Calculated properties

Ho3Pt (Pnma) | r2SCAN | average atomic basin volume of holmium from Bader analysis 23.8 Å^3 | average atomic basin volume of platinum from Bader analysis 35.9 Å^3
MnV3(PO4)6 (P1) | r2SCAN+U | average atomic basin volume of manganese from Bader analysis 6.5 Å^3 | average atomic basin volume of vanadium from Bader analysis 6.3 Å^3 | average atomic basin volume of phosphorus from Bader analysis 2.8 Å^3 | average atomic basin volume of oxygen from Bader analysis 15.2 Å^3
RbPu2Cl7 (No. 65) | r2SCAN+U | average atomic basin volume of rubidium from Bader analysis 32.2 Å^3 | average atomic basin volume of plutonium from Bader analysis 19.8 Å^3 | average atomic basin volume of chlorine from Bader analysis 33.4 Å^3
Rb2AgMoBr6 (No. 166) | r2SCAN+U+rVV10 | average atomic basin volume of rubidium from Bader analysis 30.6 Å^3 | average atomic basin volume of silver from Bader analysis 18.5 Å^3 | average atomic basin volume of molybdenum from Bader analysis 15.0 Å^3 | average atomic basin volume of bromine from Bader analysis 36.6 Å^3
CsBaCoF6 (No. 74) | r2SCAN+U | average atomic basin volume of cesium from Bader analysis 37.0 Å^3 | average atomic basin volume of barium from Bader analysis 24.5 Å^3 | average atomic basin volume of cobalt from Bader analysis 7.3 Å^3 | average atomic basin volume of fluorine from Bader analysis 16.2 Å^3
Rh2PdIn3 (No. 164) | r2SCAN | average atomic basin volume of rhodium from Bader analysis 18.4 Å^3 | average atomic basin volume of palladium from Bader analysis 17.8 Å^3 | average atomic basin volume of indium from Bader analysis 15.4 Å^3
Ca2BiTaO6 (No. 36) | r2SCAN | average atomic basin volume of calcium from Bader analysis 12.1 Å^3 | average atomic basin volume of bismuth from Bader analysis 20.5 Å^3 | average atomic basin volume of tantalum from Bader analysis 12.2 Å^3 | average atomic basin volume of oxygen from Bader analysis 16.3 Å^3
Cu3PtO6 (No. 1) | r2SCAN+U | average atomic basin volume of copper from Bader analysis 8.4 Å^3 | average atomic basin volume of platinum from Bader analysis 11.9 Å^3 | average atomic basin volume of oxygen from Bader analysis 10.7 Å^3
RhGe4P4 (No. 1) | r2SCAN | average atomic basin volume of rhodium from Bader analysis 17.6 Å^3 | average atomic basin volume of germanium from Bader analysis 16.7 Å^3 | average atomic basin volume of phosphorus from Bader analysis 20.7 Å^3
Pd2AuBi2 (P4/mbm) | r2SCAN | average atomic basin volume of palladium from Bader analysis 18.1 Å^3 | average atomic basin volume of gold from Bader analysis 23.5 Å^3 | average atomic basin volume of bismuth from Bader analysis 22.8 Å^3
Au2InTe4 (No. 141) | r2SCAN+rVV10 | average atomic basin volume of gold from Bader analysis 24.0 Å^3 | average atomic basin volume of indium from Bader analysis 26.4 Å^3 | average atomic basin volume of tellurium from Bader analysis 35.6 Å^3
TaCo4Pd (No. 216) | r2SCAN | average atomic basin volume of tantalum from Bader analysis 13.7 Å^3 | average atomic basin volume of cobalt from Bader analysis 11.3 Å^3 | average atomic basin volume of palladium from Bader analysis 16.2 Å^3
Sr2PdF6 (No. 64) | r2SCAN | average atomic basin volume of strontium from Bader analysis 16.4 Å^3 | average atomic basin volume of palladium from Bader analysis 17.5 Å^3 | average atomic basin volume of fluorine from Bader analysis 14.8 Å^3
Mg3(PO4)2·8H2O (C2/m) | r2SCAN+rVV10 | average atomic basin volume of magnesium from Bader analysis 4.6 Å^3 | average atomic basin volume of hydrogen from Bader analysis 1.7 Å^3 | average atomic basin volume of phosphorus from Bader analysis 2.7 Å^3 | average atomic basin volume of oxygen from Bader analysis 15.2 Å^3
Sc2Rh3O8 (C2/m) | r2SCAN | average atomic basin volume of scandium from Bader analysis 9.3 Å^3 | average atomic basin volume of rhodium from Bader analysis 11.2 Å^3 | average atomic basin volume of oxygen from Bader analysis 12.1 Å^3
K2ZnSe2 (No. 72) | r2SCAN+rVV10 | average atomic basin volume of potassium from Bader analysis 22.5 Å^3 | average atomic basin volume of zinc from Bader analysis 13.7 Å^3 | average atomic basin volume of selenium from Bader analysis 42.4 Å^3
MgAg12Al3 (No. 123) | r2SCAN | average atomic basin volume of magnesium from Bader analysis 6.2 Å^3 | average atomic basin volume of silver from Bader analysis 19.0 Å^3 | average atomic basin volume of aluminum from Bader analysis 12.1 Å^3
Y4GaI5 (No. 12) | r2SCAN+rVV10 | average atomic basin volume of yttrium from Bader analysis 17.8 Å^3 | average atomic basin volume of gallium from Bader analysis 36.2 Å^3 | average atomic basin volume of iodine from Bader analysis 45.4 Å^3
Zr2Pd2CuAgIn2 (No. 115) | r2SCAN | average atomic basin volume of zirconium from Bader analysis 14.3 Å^3 | average atomic basin volume of palladium from Bader analysis 20.8 Å^3 | average atomic basin volume of copper from Bader analysis 15.9 Å^3 | average atomic basin volume of silver from Bader analysis 19.2 Å^3 | average atomic basin volume of indium from Bader analysis 18.5 Å^3
TiRh4Zn2Ge (No. 123) | r2SCAN | average atomic basin volume of titanium from Bader analysis 9.0 Å^3 | average atomic basin volume of rhodium from Bader analysis 16.6 Å^3 | average atomic basin volume of zinc from Bader analysis 10.6 Å^3 | average atomic basin volume of germanium from Bader analysis 12.3 Å^3
Mg6ZnCrO8 (P4/mmm) | r2SCAN+U | average atomic basin volume of magnesium from Bader analysis 4.5 Å^3 | average atomic basin volume of zinc from Bader analysis 8.5 Å^3 | average atomic basin volume of chromium from Bader analysis 9.0 Å^3 | average atomic basin volume of oxygen from Bader analysis 13.5 Å^3
BaAgI3 (C2/m) | r2SCAN+rVV10 | average atomic basin volume of silver from Bader analysis 24.8 Å^3 | average atomic basin volume of barium from Bader analysis 29.1 Å^3 | average atomic basin volume of iodine from Bader analysis 46.9 Å^3
MnNiRh3 (No. 62) | r2SCAN | average atomic basin volume of manganese from Bader analysis 9.8 Å^3 | average atomic basin volume of nickel from Bader analysis 10.8 Å^3 | average atomic basin volume of rhodium from Bader analysis 15.0 Å^3
C3H8CaNO7P (No. 4) | r2SCAN+rVV10 | average atomic basin volume of calcium from Bader analysis 11.7 Å^3 | average atomic basin volume of carbon from Bader analysis 6.1 Å^3 | average atomic basin volume of phosphorus from Bader analysis 2.9 Å^3 | average atomic basin volume of oxygen from Bader analysis 16.4 Å^3 | average atomic basin volume of nitrogen from Bader analysis 12.6 Å^3 | average atomic basin volume of hydrogen from Bader analysis 3.4 Å^3